DFT results

With DFT-PBE, we obtain for tetragonal ScYN2 (scandium yttrium nitride) [#123] a crystal density of 5.075 g/cm^3, a nearest-neighbor distance averaged over all atoms of 2.361 Å, an a of 3.349 Å, a c of 4.722 Å and an average Y-site bond length (6 nearest neighbors) of 2.366 Å.

Calculations on rhombohedral NbSbBr [#160] with PBE+D3(BJ) yield a crystal density of 6.845 g/cm^3, a nearest-neighbor distance averaged over all atoms of 2.744 Å, an a of 3.240 Å, a c of 23.57 Å and an average Br-site bond length (3 nearest neighbors) of 2.632 Å.

Calculations on trigonal HfNbN2 (hafnium niobium nitride) [#164] with DFT (r2SCAN) yield a crystal density of 11.23 g/cm^3, a nearest-neighbor distance averaged over all atoms of 2.219 Å, an a of 3.052 Å, a c of 10.98 Å and an average Nb-site bond length (6 nearest neighbors) of 2.229 Å.

With DFT-PBE, we obtain for Cu3Au-type PdCu3 a crystal density of 9.562 g/cm^3, a nearest-neighbor distance averaged over all atoms of 2.632 Å, an a of 3.723 Å and an average Cu-site bond length (12 nearest neighbors) of 2.632 Å. In experiments on it, a = 3.7 Å (L1_2 (AuCu3 type), composition approximate).